Calculations on the aqueous Si(GeH$_{3}$)(OH)$_{2}$-GeH$_{3}$ + HF$_{2}$⁻ reaction (Si–Ge cleavage, SiGe cluster model) (2 additional explicit H₂O, etchant at 1 mol L⁻¹, associative reaction path) with ωB97M-V/SMD//B3LYP-D4 (remark: this method missed its lab check) yield an E$_{elec}$(RC) rel. to isolated reactants of -43.9 kJ/mol, an electronic energy of the Si–F bond-forming first transition state with respect to the separated reactants of -12.5 kJ/mol, an electronic energy of the first intermediate (adduct) relative to the separated reactants of -33.5 kJ/mol, a relative electronic energy of TS2 (Si-Ge scission, separated reactants as zero) of -23.2 kJ/mol, an electronic energy of the bond-cleaved second intermediate (new substituent at the center) measured from the reactants at infinite separation of -39.9 kJ/mol and an electronic energy of the third transition state (3 hydrogen transfers) with respect to the isolated reactants of -20.4 kJ/mol.
Calculations on the aqueous HF + HCl etch step that breaks the Si-N bond of the SiCN model cluster Si(CH$_{3}$)(OH)$_{2}$-NHSiH$_{3}$ (with 3 extra water molecules treated explicitly, 1 mol L⁻¹ preassembled etchant, via an associative pathway) with ωB97M-V/SMD//B3LYP-D4 (remark: this method missed its lab check) yield an E$_{elec}$(RC) rel. to isolated reactants of -77.2 kJ/mol, an electronic energy of TS1 (Si–F bond formation and H transfer) relative to the separated reactants of -54.7 kJ/mol, a ΔE$_{el}$(separated reactants → intermediate adduct) of -100.5 kJ/mol, a relative electronic energy of TS2 (Si-N scission, separated reactants as zero) of -95.0 kJ/mol and a product complex (PC) electronic energy relative to infinitely separated reactants of -150.3 kJ/mol.
Calculations on the breaking of the Si-N bond in a cluster model of SiCN, SiF$_{3}$-NHSi(CH$_{3}$)$_{3}$, on reaction with F⁻ in the aqueous phase (3 additional explicit H₂O, etchant at 1 mol L⁻¹, associative reaction path) with ωB97M-V/SMD//B3LYP-D4 (remark: this method missed its lab check) yield an E$_{elec}$(RC) rel. to isolated reactants of -37.7 kJ/mol, an electronic energy of the Si–F bond-forming first transition state with respect to the separated reactants of -31.7 kJ/mol, an electronic energy of the first intermediate (adduct) relative to the separated reactants of -93.3 kJ/mol, an electronic energy change from the separated reactants to the second transition state, in which a new Si–O bond is formed of -58.3 kJ/mol, an electronic energy of the addition intermediate Int2 relative to the separated-reactant asymptote of -66.0 kJ/mol and an electronic energy of the third transition state (2 hydrogen transfers) with respect to the isolated reactants of -50.7 kJ/mol.
Calculations on HF$_{2}$⁻ attack, with NH$_{4}$⁺ present, on the B-O bond of the BSG cluster B(OH)F-OSi(OH)$_{3}$ in water (with 3 extra water molecules treated explicitly, 1 mol L⁻¹ preassembled etchant, via an associative pathway) with ωB97M-V/SMD//B3LYP-D4 (remark: this method missed its lab check) yield an E$_{elec}$(RC) rel. to isolated reactants of -59.3 kJ/mol, an electronic energy of the B–F bond-forming first transition state with respect to the separated reactants of -46.2 kJ/mol, an electronic energy of the first intermediate (adduct) relative to the separated reactants of -86.3 kJ/mol, a ΔE$_{elec}$ of the H-transfer transition state TS2 vs. separated reactants of -65.1 kJ/mol, an electronic energy of the addition intermediate Int2 relative to the separated-reactant asymptote of -68.1 kJ/mol and a product complex (PC) electronic energy relative to infinitely separated reactants of -114.7 kJ/mol.
With ωB97M-V/SMD//B3LYP-D4, we obtain for the aqueous oxidation of the Si-Ge bond of SiF3-Ge(GeH3)3 (a cluster model of SiGe) by H2O2 (3 further explicit waters, etchant at 1 mol/L, multistep oxidation) (remark: this method missed its lab check) an E$_{elec}$(RC) rel. to isolated reactants of -26.5 kJ/mol, an electronic energy of TS1 (Si–O bond formation and H transfer) relative to the separated reactants of -20.4 kJ/mol, a ΔE$_{el}$(separated reactants → intermediate adduct) of -32.4 kJ/mol, a ΔE$_{TS2}$ vs. isolated reactants, Ge-O formation + Si-Ge scission + O-O scission + H transfer of 8.2 kJ/mol and a product complex (PC) electronic energy relative to infinitely separated reactants of -497.3 kJ/mol.
Calculations on the H$_{2}$PO$_{4}$⁻-induced splitting of the Si–N bond of the water-solvated silicon nitride cluster Si(OH)F$_{2}$-NHSiH$_{3}$ (3 additional explicit H₂O, etchant at 1 mol L⁻¹, associative reaction path) with ωB97M-V/SMD//B3LYP-D4 (remark: this method missed its lab check) yield an E$_{elec}$(RC) rel. to isolated reactants of -52.9 kJ/mol, an electronic energy of the Si–O bond-forming first transition state with respect to the separated reactants of -59.2 kJ/mol, an electronic energy of the first intermediate (adduct) relative to the separated reactants of -70.3 kJ/mol, a ΔE$_{elec}$ of the H-transfer transition state TS2 vs. separated reactants of -45.3 kJ/mol, an electronic energy of the addition intermediate Int2 relative to the separated-reactant asymptote of -75.3 kJ/mol and a relative electronic energy of TS3 (Si-N scission, separated reactants set to zero) of -60.0 kJ/mol.
With ωB97M-V/SMD//B3LYP-D4, we obtain for aqueous acid attack by H$_{3}$O⁺ on cluster-modeled ZrO$_{2}$ (Zr(OH)$_{3}$-OZr(OH)$_{3}$) with hydrolytic Zr-O bond rupture (2 more waters included explicitly, 1 mol dm⁻³ etchant, proceeds by hydrolysis) (remark: this method missed its lab check; includes the metal's uptake of water; the metal may hold too few waters; forms with a further bridge, which can be much lower, were left out) an E$_{elec}$(RC) rel. to isolated reactants of -159.1 kJ/mol, a classical barrier height for Zr–O bond rupture relative to separated reactants of -112.1 kJ/mol and a product complex (PC) electronic energy relative to infinitely separated reactants of -117.8 kJ/mol.
With ωB97M-V/SMD//B3LYP-D4, we obtain for the aqueous cleavage of the Si-O bond of SiF3-OH by H2PO4⁻ (3 further explicit waters, etchant at 1 mol/L, associative path) (remark: this method missed its lab check) an E$_{elec}$(RC) rel. to isolated reactants of -48.4 kJ/mol, an electronic energy of the Si–O bond-forming first transition state with respect to the separated reactants of -41.5 kJ/mol, an electronic energy of the first intermediate (adduct) relative to the separated reactants of -80.9 kJ/mol, a ΔE$_{elec}$ of the H-transfer transition state TS2 vs. separated reactants of -45.9 kJ/mol, an electronic energy of the addition intermediate Int2 relative to the separated-reactant asymptote of -56.9 kJ/mol and a relative electronic energy of TS3 (Si-O scission, separated reactants set to zero) of -33.0 kJ/mol.
Calculations on the aqueous cleavage of the Si-Si bond of SiHF2-SiH3 (a cluster model of silicon) by acid hydrolysis with H3O⁺ (3 further explicit waters, etchant at 1 mol/L, associative path) with ωB97M-V/SMD//B3LYP-D4 (remark: this method missed its lab check; probably too high, as the hydronium must stay beside the bond) yield an E$_{elec}$(RC) rel. to isolated reactants of -23.9 kJ/mol, an electronic energy of TS1 (Si–O bond formation and H transfer) relative to the separated reactants of 38.7 kJ/mol, a ΔE$_{el}$(separated reactants → intermediate adduct) of 2.6 kJ/mol, an electronic energy of the second transition state relative to the separated reactants, Si-Si breaks and H transfer of 81.4 kJ/mol and a product complex (PC) electronic energy relative to infinitely separated reactants of -128.4 kJ/mol.
Calculations on the breaking of the Ga-O bond in a cluster model of Ga$_{2}$O$_{3}$, GaCl$_{2}$(H$_{2}$O)-OGa(OH)$_{2}$(H$_{2}$O), on reaction with F⁻ in the aqueous phase (with 3 extra explicit water molecules and 1 M etchant, route where the new group first attaches to the metal) with ωB97M-V/SMD//B3LYP-D4 (remark: this method missed its lab check; includes the metal's uptake of water; the metal may hold too few waters; forms with a further bridge, which can be much lower, were left out) yield an E$_{elec}$(RC) rel. to isolated reactants of -87.7 kJ/mol, an electronic energy of the Ga–F bond-forming first transition state with respect to the separated reactants of -71.4 kJ/mol, a ΔE$_{el}$ of the intermediate vs. separated reactants (scissile bond intact, new non-aqua ligand on the metal) of -103.2 kJ/mol, a relative electronic energy of TS2 (Ga-O scission, separated reactants as zero) of -82.8 kJ/mol and a product complex (PC) electronic energy relative to infinitely separated reactants of -95.9 kJ/mol.
Calculations on the aqueous reaction of NH$_{3}$ with Si(NHSiH$_{3}$)$_{3}$–NH$_{2}$ (a molecular model of silicon nitride) to cleave the Si–N linkage (3 additional explicit H₂O, etchant at 1 mol L⁻¹, associative reaction path) with ωB97M-V/SMD//B3LYP-D4 (remark: this method missed its lab check) yield an E$_{elec}$(RC) rel. to isolated reactants of -41.0 kJ/mol, an electronic energy of TS1 (Si–O bond formation and H transfer) relative to the separated reactants of 1.6 kJ/mol, an electronic energy of the first intermediate (adduct) relative to the separated reactants of -16.9 kJ/mol, a ΔE$_{elec}$ of the H-transfer transition state TS2 vs. separated reactants of -4.5 kJ/mol, an electronic energy of the addition intermediate Int2 relative to the separated-reactant asymptote of -69.9 kJ/mol and an E$_{elec}$ of the Si–N bond-forming transition state TS3 relative to the sum of the isolated reactant energies of -11.6 kJ/mol.
With ωB97M-V/SMD//B3LYP-D4, we obtain for the aqueous oxidation of the Si-Ge bond of Si(GeH3)(OH)2-GeH3 (a cluster model of SiGe) by H2O2 (2 further explicit waters, etchant at 1 mol/L, multistep oxidation) (remark: this method missed its lab check) an E$_{elec}$(RC) rel. to isolated reactants of -39.7 kJ/mol, a ΔE$_{elec}$ of TS1 (Si–O formation, 2 H transfers) vs. separated reactants of 49.9 kJ/mol, a ΔE$_{el}$(separated reactants → intermediate adduct) of 11.2 kJ/mol, a ΔE$_{TS2}$ vs. isolated reactants, Ge-O formation + Si-Ge scission + O-O scission + H transfer of 30.5 kJ/mol and a product complex (PC) electronic energy relative to infinitely separated reactants of -518.4 kJ/mol.
With ωB97M-V/SMD//B3LYP-D4, we obtain for the cleavage of the Si-N bond in Si(NH$_{2}$)(OH)$_{2}$-NHSiH$_{3}$ (Si3N4 cluster model) by aqueous HF in the presence of HCl (with 3 extra water molecules treated explicitly, 1 mol L⁻¹ preassembled etchant, via an associative pathway) (remark: this method missed its lab check) an E$_{elec}$(RC) rel. to isolated reactants of -103.9 kJ/mol, an electronic energy of TS1 (Si–F bond formation and H transfer) relative to the separated reactants of -90.4 kJ/mol, an electronic energy of the first intermediate (adduct) relative to the separated reactants of -140.5 kJ/mol, a ΔE$_{elec}$ of the H-transfer transition state TS2 vs. separated reactants of -133.1 kJ/mol, an electronic energy of the addition intermediate Int2 relative to the separated-reactant asymptote of -173.4 kJ/mol and a product complex (PC) electronic energy relative to infinitely separated reactants of -200.3 kJ/mol.
Calculations on the wet chemical oxidation of the Si-Si bond in silicon (cluster model Si(SiH$_{3}$)(OH)$_{2}$-SiH$_{3}$) by aqueous HO$_{2}$⁻ (with 4 extra water molecules treated explicitly, 1 mol L⁻¹ etchant, oxidation via a multistep mechanism) with ωB97M-V/SMD//B3LYP-D4 (remark: this method missed its lab check) yield an E$_{elec}$(RC) rel. to isolated reactants of -72.1 kJ/mol, an electronic energy of the Si–O bond-forming first transition state with respect to the separated reactants of -53.2 kJ/mol, a ΔE$_{el}$(separated reactants → intermediate adduct) of -67.4 kJ/mol, a TS2 electronic energy relative to the reactant asymptote, concerted Si-O formation, Si-Si and O-O cleavage with H transfer of -52.6 kJ/mol and a product complex (PC) electronic energy relative to infinitely separated reactants of -621.4 kJ/mol.
Calculations on F⁻-mediated scission of the Si-Si σ bond in SiH$_{3}$-SiH$_{3}$ in water (cluster model of silicon) (4 additional explicit H₂O, etchant at 1 mol L⁻¹, associative reaction path) with ωB97M-V/SMD//B3LYP-D4 (remark: this method missed its lab check) yield an E$_{elec}$(RC) rel. to isolated reactants of -18.5 kJ/mol, an electronic energy of the Si–F bond-forming first transition state with respect to the separated reactants of 5.0 kJ/mol, an electronic energy of the first intermediate (adduct) relative to the separated reactants of -9.2 kJ/mol, an electronic energy of the bond-cleaved second intermediate (new substituent at the center) measured from the reactants at infinite separation of 29.2 kJ/mol, an electronic energy of INT3 with respect to the isolated reactants, scissile bond broken and a new group attached to the central atom of 22.2 kJ/mol and an E$_{el}$(TS4, H transfer) − E$_{el}$(separated reactants) of 36.9 kJ/mol.
With ωB97M-V/SMD//B3LYP-D4, we obtain for the NH$_{3}$-promoted aqueous-phase hydrolysis of the Si-Ge linkage in the Si(OH)$_{3}$-GeH$_{3}$ cluster representing SiGe (3 additional explicit H₂O, etchant at 1 mol L⁻¹, associative reaction path) (remark: this method missed its lab check) an E$_{elec}$(RC) rel. to isolated reactants of -51.1 kJ/mol, an electronic energy of the Si–O bond-forming first transition state with respect to the separated reactants of -12.5 kJ/mol, an electronic energy of the first intermediate (adduct) relative to the separated reactants of -16.5 kJ/mol, a ΔE$_{elec}$ of the H-transfer transition state TS2 vs. separated reactants of -14.2 kJ/mol, an electronic energy of the addition intermediate Int2 relative to the separated-reactant asymptote of -40.3 kJ/mol and a relative electronic energy of TS3 (Si-Ge scission, separated reactants set to zero) of -31.3 kJ/mol.